First-principles data

* Al5CoNi2Pt2 in #12, -1.6% [010] uniaxial strain: PET-OMat-S (machine-learned potential) E(ε) − E(0) 1.290 meV per atom, tension-positive uniaxial stress -1.949 GPa